Cu2GeSiAs4 [I-4] was studied in r²SCAN, where its CIE L* equals 58, its a* equals 2, its CIE b* equals -7 and its colour coordinate C* (CIELAB) equals 8.

ordered Sr0.5Ca0.5Zn [Fm-3m, No. 225] was studied in r²SCAN, where its CIE L* equals 82, its a* equals -2, its CIE b* equals 0.00 and its colour coordinate C* (CIELAB) equals 2.

Mg2 Sn1 Y1 [P4/mmm, No. 123] was studied in r²SCAN, where its CIE L* equals 79, its a* equals -3, its CIE b* equals -3 and its colour coordinate C* (CIELAB) equals 4.

Au1 Cu8 Zn4 [Pmm2, No. 25] was studied in r²SCAN, where its CIE L* equals 87, its a* equals 4, its CIE b* equals 10 and its colour coordinate C* (CIELAB) equals 11.

Ca2 Cu1 In6 Sn2 [P4/mmm, No. 123] was studied in r²SCAN, where its CIE L* equals 90, its a* equals -1, its CIE b* equals 0.00 and its colour coordinate C* (CIELAB) equals 1.

Within r²SCAN, DyPtSi [Pnma] is found to have a CIE L* of 72, an a* of 1, a CIE b* of 5 and a colour coordinate C* (CIELAB) of 5.

Zr3Ir2In3 [P-62m] was studied in r²SCAN, where its CIE L* equals 80, its a* equals -1, its CIE b* equals 5 and its colour coordinate C* (CIELAB) equals 5.

Cu3 Ge4 La2 Rh1 [P-4m2, No. 115] was studied in r²SCAN, where its CIE L* equals 78, its a* equals -2, its CIE b* equals 4 and its colour coordinate C* (CIELAB) equals 4.